Q: What does ωB97M-V//ωB97X-D3(BJ) give for gaseous NiCl2(NCMe) (name: (acetonitrile)dichloronickel)?
A: The Ni 3d contribution to the orbital occupied by the extra electron in the fragmented anion is 88 %, the Cl 3p contribution to the orbital occupied by the extra electron in the fragmented anion is 11 % and the square root of the mean-square radius of the fragmented anion's excess-electron orbital is 1.1 angstrom.